{"formula": "Ce2Ru2Al", "case": "(010) film, about 10 Å thick, with Lu for the outermost Ce", "xc": "PBEsol", "remark": "doubtful: the cells may differ in a second way, such as a distortion that only some of them made, so their differences needn't come from the stated change", "average DOS within approximately ±0.2 eV of the Fermi level [states/eV per atom]": 1.005}